HfIrSn (F-43m) by DFT-HSE06 => compression modulus 160 GPa
Mg3GeC2N6 (C2/m, monoclinic) by DFT (LDA) => compression modulus 91 GPa
CaZn3Ge (calcium zinc germanide) (I4mm, tetragonal) by PET-OMat-S (machine-learned potential) => compression modulus 57 GPa
FrCsAgAlCl6 (F-43m) by PET-MAD-S 1.6 (machine-learned potential) => compression modulus 31 GPa
Pb3Si3Ge2 (Pmm2) by DFT-PBEsol => compression modulus 51 GPa
CaPd2PSb (I4mm, tetragonal) by DFT-PBEsol => compression modulus 99 GPa
CsK2TlCl4 (cesium potassium thallium chloride) (P2/m, monoclinic) by DFT-HSE06 => compression modulus 16 GPa
TaNbCo2SiGe (I-4, tetragonal) by PET-OMat-S (machine-learned potential) => compression modulus 193 GPa
Sc3Al3P2O6 (C2/m, monoclinic) by DFT-PBEsol => compression modulus 129 GPa
SrCdNBr (R-3m, rhombohedral) by DFT-PBEsol => compression modulus 63 GPa
MgAs2 (magnesium arsenide) (I4122, tetragonal) by DFT-PBEsol => compression modulus 41 GPa
Sc7GaN8 (I4/mmm) by SevenNet-l3i5+D3(BJ) (machine-learned potential) => compression modulus 211 GPa